DFT results

crystal; system; theory; remark; solution energy (taking up bixbyite Sc2O3 and giving off monoclinic HfO2) [eV per Sc]
m-HfO2 (-111) slab in vacuum (P21/c, 6 cation layers); Sc-doped in the first subsurface cation layer, 2 Sc on Hf sites and 1 oxygen vacancy per 44 Å², unpassivated; one-shot HSE06 on r2SCAN+rVV10 orbitals and geometries; not checked against measurements; 0.666